{"compound": "CsRb2BiO4", "space_group": "I-42m", "method": "hybrid DFT (HSE06)", "electron effective mass [electron masses]": 0.58}